DFT results

Sr2Cr3As2O2 in I4/mmm, (114) surface, ending in half a plane of Cr over SrAs | r²SCAN | perpendicular relaxation of the outermost chromium atoms away from the slab's central plane -0.45 Å
RbBe₂P₃O₁₀ in C2/c, Al_Be | DD-RSH-CAM | (-1/+1) CTL above the VBM 7.69 eV | (-1/+1) CTL below the CBM 3.11 eV
hexagonal Mg₃BN₃, Be_B | r2SCAN with HSE06 band edges (remark: further charges may be stable) | (-1/0) CTL above the VBM 0.80 eV | (-1/0) CTL below the CBM 1.74 eV
TmFe2Si2 in I4/mmm, (001) surface, ending in Tm over Si | r²SCAN | workfunction 2.67 eV
Zn(BF₄)₂ in C2/c, (100)-oriented surface, F-terminated, with F and BF beneath | r2SCAN+rVV10 | computed E_g,surf 7.12 eV
BaLa₂In₂O₇ in P4₂/mnm, Sn_In | HSE (remark: further charges may be stable) | (0/+1) CTL above the VBM 4.07 eV | (0/+1) CTL below the CBM 0.01 eV
BaCrP₂O₇ in P1̄, (001)-oriented surface, BaO-terminated, with PO₂ beneath | r2SCAN+U | magnetization integrated within the sphere around each topmost Cr atom 3.09 μ_B
Ba₅As₄ in Cmce, (001)-oriented surface, terminated by 2 Ba, with As beneath, from the bulk band edges | HSE | electron affinity 1.02 eV